First-principles data

LaPdAu₁₁ intermetallic in C2/m, no. 12 by r2SCAN meta-GGA => formation energy -0.28 eV per atom
calcium tin oxide Ca₂SnO₄ in Imma, no. 74 by r2SCAN meta-GGA => formation energy -2.65 eV per atom
mawbyite (PbFe₂As₂O₁₀H₂) by r2SCAN+U => formation energy -1.49 eV per atom
perovskite FeTiO3 in Pnma by r2SCAN+U => formation energy -2.53 eV per atom; vs experimental value: FeTiO3 (R-3): formation enthalpy = -1246.4 kJ/mol (298 K)